Computed values

According to GAM, TiMnSb (001) (space group #129) (6.0 Å slab) has a specific surface energy of 0.35 J m⁻².